crystal; symmetry; case; method; remark; result
Nb3Sb; Pm-3n; +2% biaxial strain in the (111) plane; GGA-PBEsol; -; "DOS within ~0.2 eV of EF 0.595 states/eV per atom; elastic strain energy 12.47 meV atom⁻¹; mean in-plane stress σ∥ (positive = tensile) 5.419 GPa"
tetragonal HgSb3; I4/mmm; -; GGA-PBE; doubtful; DOS within ~0.2 eV of EF 0.547 states/eV per atom
Pb4C3Ge; Cm; -; GGA-PBEsol; -; DOS within ~0.2 eV of EF 0.342 states/eV per atom
FeVO3; R3c; +3% biaxial strain in the (0001) plane; r2SCAN meta-GGA; -; "DOS within ~0.2 eV of EF 0.922 states/eV per atom; spin polarisation near the Fermi level 5.39 %; maximum site-projected spin moment 3.888 Bohr magnetons; mean in-plane stress σ∥ (positive = tensile) 10.15 GPa"
TaReSSe3; P3m1; -; PBE+D3(BJ); -; "DOS within ~0.2 eV of EF 0.708 states/eV per atom; spin polarisation near the Fermi level 12.20 %; maximum site-projected spin moment 0.235 Bohr magnetons"
hexagonal MoTaS2Se2; P-6m2; (0001) in-plane biaxial strain of -3%; GGA-PBE; -; DOS within ~0.2 eV of EF 0.601 states/eV per atom
hexagonal TaSiC2; P6_3mc; -; revPBE; -; DOS within ~0.2 eV of EF 0.361 states/eV per atom
hexagonal NbSiC2; P6_3mc; at 20 GPa; GGA-PBE; -; DOS within ~0.2 eV of EF 0.403 states/eV per atom
trigonal VSiC2; P3m1; -; GGA-PBE; -; DOS within ~0.2 eV of EF 0.437 states/eV per atom
trigonal Hg2PbSSe2; P-3m1; -; GGA-PBEsol; -; DOS within ~0.2 eV of EF 0.169 states/eV per atom
tetragonal Ti2PN; P4/mmm; -; DFT-LDA; -; "DOS within ~0.2 eV of EF 0.578 states/eV per atom; average Fermi velocity 5.121 10⁵ m/s"
hexagonal TiSTe; P-6m2; -; PBE+D3(BJ); -; "DOS within ~0.2 eV of EF 0.762 states/eV per atom; spin polarisation near the Fermi level 25.00 %; maximum site-projected spin moment 0.157 Bohr magnetons"